DFT results

acetic acid adsorbed on Si(111), with one H on each top Si atom, undissociated, 0.87 molecules/nm²; RPA@PBEsol//r2SCAN+rVV10 (remark: not checked against measurements; at best metastable, as a reacted form is lower in r2SCAN+rVV10); electronic adsorption energy ΔE_ads, exothermic negative: -0.16 eV
CoCp2 adsorbed on α-quartz SiO2(0001) with 9.7 geminal silanols per nm², undissociated, 0.70 molecules/nm²; rev-vdW-DF2//r2SCAN+rVV10 (remark: the same calculation in r2SCAN+rVV10 missed its lab check); electronic adsorption energy ΔE_ads, exothermic negative: -0.39 eV
AlH2Cl adsorbed on Al-terminated θ-CuAl2(001); RPBE//rev-vdW-DF2 (remark: the same calculation in rev-vdW-DF2 missed its lab check); adsorbate binding energy (negative = attractive): -1.30 eV; energy of formation from Al(s), HCl(g) and H2(g): -1.51 eV
SiH2(ads) on TiN(111) with NH termination, one NH on every next nitrogen lattice site, undissociated, 1.08 molecules/nm²; rev-vdW-DF2 (remark: not checked against measurements; an idealized termination); electronic adsorption energy ΔE_ads, exothermic negative: -2.97 eV
atomic Cl adsorbed on Ir(111) precovered with 5.8 CO per nm², 1.03 nm² cell; rev-vdW-DF2 (remark: this method missed its lab check on clean surfaces); adsorbate binding energy (negative = attractive): -3.06 eV; ΔE_ads relative to the clean surface (positive = weaker adsorption): 0.16 eV
ZrCp(NMe2)3 adsorbed on hydroxylated α-Al2O3(0001), with 15.3 bridging OH per nm², undissociated, 0.73 molecules/nm²; r2SCAN+rVV10 (remark: not checked against measurements); electronic adsorption energy ΔE_ads, exothermic negative: -1.13 eV
CO2 adsorbed on OH-terminated amorphous InGaZnO4 (6.9 OH nm⁻²), undissociated, 0.86 molecules/nm²; HSE06-D3//r2SCAN+rVV10 (remark: not checked against measurements; one small patch, and a learned potential made the glass; the surface is metastable, as it has a lower form; at best metastable, as a reacted form is lower in r2SCAN+rVV10; a bond of the surface opens); electronic adsorption energy ΔE_ads, exothermic negative: -0.83 eV
SiBr2* on Mo(111); rev-vdW-DF2 (remark: this method missed its lab check); adsorbate binding energy (negative = attractive): -3.71 eV; ΔEf (vs. HBr(g), SiH4(g), H2(g)): -3.93 eV
SiMe2Cl2 adsorbed on hydroxylated monoclinic HfO2(-111), with 2.3 terminal OH and 2.3 bridging OH per nm², undissociated, 0.76 molecules/nm²; HSE06-D3//r2SCAN+rVV10 (remark: not checked against measurements; partly dissociated, with a bond stretched by over 18%; at best metastable, as a reacted form is lower in r2SCAN+rVV10); electronic adsorption energy ΔE_ads, exothermic negative: -1.35 eV
atomic Cl adsorbed on fluorinated bixbyite In2O3(111), with 3.4 bridging F per nm², adsorbate loading of 0.56 per nm²; rev-vdW-DF2//r2SCAN+rVV10 (remark: not checked against measurements; the gap nearly closes, so it's sensitive to the cell and method); electronic adsorption energy ΔE_ads, exothermic negative: -1.38 eV; adsorption energy E_ads, with ½ E(Cl2) as the adsorbate reference: 0.04 eV
Al(acac)Cl2 adsorbed on Al/Sc-terminated Al3Sc(111), acac: acetylacetonate; optB88-vdW//rev-vdW-DF2 (remark: the same calculation in rev-vdW-DF2 missed its lab check); adsorbate binding energy (negative = attractive): -2.04 eV; formation energy w.r.t. Al(s) + CH4(g) + H2O(g) + HCl(g) + H2(g): -1.37 eV
H2S(ads) on bare monoclinic-phase ZrO2(001), undissociated, 0.93 molecules/nm²; rev-vdW-DF2//r2SCAN+rVV10 (remark: not checked against measurements; the surface is metastable, as it has a lower form; at best metastable, as a reacted form is lower in r2SCAN+rVV10); electronic adsorption energy ΔE_ads, exothermic negative: -0.86 eV
atomic Cl adsorbed on Si0.5Ge0.5(100), with OH on each dimer's Si and H on its Ge, on alternate sides of the row, adsorbate loading of 0.82 per nm²; HSE06-D3//r2SCAN+rVV10 (remark: not checked against measurements; one random arrangement of the alloy; a bond of the surface opens); electronic adsorption energy ΔE_ads, exothermic negative: -2.31 eV; adsorption energy E_ads, with ½ E(Cl2) as the adsorbate reference: -1.00 eV
cyclo-CH(CH2CH3)CH2CH2CH2CH2CH2 adsorbed on Ru(10-15); optB88-vdW//rev-vdW-DF2 (remark: the same calculation in rev-vdW-DF2 missed its lab check); adsorbate binding energy (negative = attractive): -1.21 eV; ΔE_form (ref. CH4(g) and H2(g)): 3.81 eV
AlH(CH3)2/Al3Ti(110) (Al-terminated); rev-vdW-DF2 (remark: this method missed its lab check; some starts fell apart, so it may be short-lived); adsorbate binding energy (negative = attractive): -1.48 eV; energy of formation from Al(s), CH4(g) and H2(g): 0.31 eV
SiCl2 adsorbed on Si-terminated tetragonal MoSi2(112) precovered with 3.2 CH per nm², 1.24 nm² cell; RPBE//rev-vdW-DF2 (remark: the same calculation in rev-vdW-DF2 missed its lab check on clean surfaces; the surface itself rearranges); adsorbate binding energy (negative = attractive): -1.78 eV; ΔE_ads relative to the clean surface (positive = weaker adsorption): -0.37 eV